He in an interstitial position (He_i) in trigonal Ni2Al3 (P-3m1, #164) (most stable site, He next to 8 Al and 6 Ni, He taken from He gas) was studied in DFT-r2SCAN (remark: not checked against measurements), where its dissolution energy neglecting zero-point vibrations equals 1.72 eV and its heat of solution with zero-point correction equals 1.81 eV.
CH3CH2I(ad) → C2H5(ad) + I(ad) on Cp/Ru(0001) (Cp precoverage 1.9 × 10¹⁴ cm⁻²) (1.59 nm² cell) was studied in harmonic transition-state theory on r²SCAN+rVV10//rev-vdW-DF2 (remark: the same calculation in rev-vdW-DF2 missed its lab check on clean surfaces' barriers; further bonds break past the saddle), where its log10(kf/s⁻¹) at 200 °C equals 12.2, its log10(kf/s⁻¹) at 300 °C equals 12.4, its log10(kf/s⁻¹) at 400 °C equals 12.4 and its log10 of the reverse rate constant in s⁻¹ at 300 °C, per site at unit coverages equals -1.6.
Within r²SCAN+rVV10 on rev-vdW-DF2 geometries, an ordered monolayer of the phosphonic acid C11H23O3P (R-PO(OH)2 → RPO3H* + H*, R = undec-10-enyl, H* on a surface anion) on bare rutile TiO2(110) (remark: not checked against measurements; sensitive to the slab's thickness; a small difference, which magnifies errors; at one density or more, not every molecule is bonded to the surface; at one density or more, protons moved, so the layer isn't quite the equation's product) is found to have a reaction energy per additional molecule as coverage goes from 3.49 to 5.23 nm⁻² (negative if favourable) of -1.8 eV.
The vacancy-Sc pair (Vac_Al–Sc_Al) in 2H-aluminium nitride (net spin 2 μB at charge +1 and 3 μB at charge 0, in a metastable form at charge 0) was studied in DFT-r2SCAN (remark: the spin is unsure; may be a broken-symmetry spin state; the pair isn't bound at some charges; such barriers missed their lab check, and real ones can be far lower), where its height of the crossing point above the initial-state minimum in the configuration coordinate diagram, hole capture at q = 0 equals 0.01 eV and its Marcus-theory energy barrier to hole capture, initial charge 0 equals 0.01 eV.
C substituting for O, with H added, near the a-Al2O3/a-In3GaZn2O8 interface (0.3 Å into the amorphous Al2O3 from interface 1) was studied in HISS (remark: one site in one model; one charge is only metastable; the glass itself may hold the carrier; the passivant doesn't stay bonded at the defect; includes a wider rearrangement of the stack; an unsure charge correction; its depth differs with its charge; the same calculation in HSE06 missed its lab check), where its (+5/+3) charge transition level above the VBM of amorphous In3GaZn2O8 equals 3.48 eV.
The reaction O-SiH(NMe2)2* + OH → O-SiH(NMe2)(OH)* + NMe2 (ligand's substitution by a radical; following O-H* + SiH(NMe2)3 → O-SiH(NMe2)2* + HNMe2; the grafted Si is bonded to one O of the surface) on low-cristobalite SiO2(101) carrying 4.9 single (Q³) SiOH groups per 100 Å² (1.63 nm² cell) was studied in HSE06-D3(BJ)//r²SCAN+rVV10, where its slab LUMO energy relative to vacuum after the reaction step (any gaseous product removed) equals -0.99 eV.
Within DD-r²SCAN, C in an interstitial position (C_i) in monoclinic zirconium(IV) oxide (net spin 1 μB at charge +3 and 0 μB at charge +2, in a metastable form at charge +3) (remark: one charge is never the lowest (negative U)) is found to have an ε(3+/2+) − Ev of 1.39 eV and an Ec − ε(3+/2+) of 4.62 eV.
The etch step Cl2(g) → Cl (on 1 In and 1 O) + Cl (on 2 In), with the surface's In-O parted (Cl2 breaking its Cl-Cl bond) on clean bixbyite In2O3(111) surface (1.78 nm² cell) was studied in HSE06-D3(BJ)//r²SCAN+rVV10 (remark: not checked against measurements; a barrierless path may exist; a lower path may exist), where its E(TS) − E(adsorbed reactants) equals 0.26 eV, its transition-state energy relative to the separated reactants equals -0.28 eV, its reverse activation energy equals 1.13 eV and its effective activation energy Ea,eff (greatest rise from any state to any later state) equals 0.26 eV.
The band of the N-N stretch of NH2 bonded to Mo and N (mixed with the skeletal bend at Mo bonded to 10 Mo and N; one mode per cell) at the reacting site after the step N2H4 → NHNH2* + H* (N2H4 dissociates at a bond to H) on bare Mo(110) (1.1 nm² cell) was studied in DFT-PBEsol (remark: such values missed their lab check in r2SCAN+rVV10; the product may have lower forms), where its harmonic vibrational wavenumber ν̃ equals 915 cm^-1.
W(CH3)6 on silicon-terminated tetragonal WSi2(112) with a pre-existing CH3 coverage of 4.8 per nm² (1.24 nm² cell) was studied in rev-vdW-DF2, where its total net Bader charge summed over the adsorbate atoms equals 0.00 e, its adsorption-induced work function shift Δφ equals 0.11 eV and its ω_max of the adsorbate (harmonic) equals 3052 cm^-1.
Within HSE06 on r²SCAN geometries, an In atom (bonded to 6 O; 3.63 Å from the defect) at an O vacancy holding one H (charge +1; as H on metal; the missing O was bonded to 3 Ga; nearest metals Ga at 1.8 Å, Ga at 1.8 Å, Ga at 3.3 Å, Ga at 3.4 Å and Ga at 3.4 Å) in amorphous In-Ga-Zn-O (In:Ga:Zn = 1:3:2) (remark: such values missed their lab check, which had only other elements; a learned potential made the glass) is found to have a quadrupole coupling constant C_Q of ¹¹⁵In of -274 MHz.
The reaction CH4(g) + H* → CH3* + H2(g) (exchange with a surface group; the two bonds swap partners) at a surface Si atom on H-terminated 4H-SiC(11-20) (1.07 nm² cell) was studied in HSE06-D3(BJ)//r²SCAN+rVV10 with a CCSD(T) cluster correction (remark: not checked against measurements), where its E(TS) − E(adsorbed reactants) equals 3.72 eV, its transition-state energy relative to the separated reactants equals 3.57 eV, its reverse energy barrier from the product state before desorption equals 3.35 eV and its overall barrier for reaction and desorption, taken as the largest uphill energy difference from any earlier to any later state equals 3.72 eV.